hybrid DFT (HSE06) run on La3ZnCdSn2 (Imm2) (remark: doubtful: the cell and its end members may not have kept one structure) finished: energy of mixing ΔE_mix (reference states: La3Zn2Sn2 and La3Cd2Sn2, both in space group Immm) = 1.679 meV atom⁻¹